{"formula": "monoclinic ordered Cd0.4Hg0.4Zn0.2S0.2Te0.8", "sg": "Cm", "xc": "LDA", "remark": "doubtful: it includes the strain energy of another functional's geometry", "energy of mixing from Cd4ZnSTe4 and Hg4ZnSTe4 in the Cm structure [meV/atom]": 5.693}